formula, space group, case, theory, result
Rb2CuCl2Br2(001) surface, Cmce, 10.7 Å thin film, PBEsol, mean distance to the nearest neighbour 2.603 Å; distance between the film's outermost nuclei 10.14 Å; shortest distance between two atoms 2.230 Å
Cd2ZnSeTe2, Cmc21, -, Stillinger-Weber (force field), lowest optical phonon at the zone centre (negative if imaginary) 60.89 cm⁻¹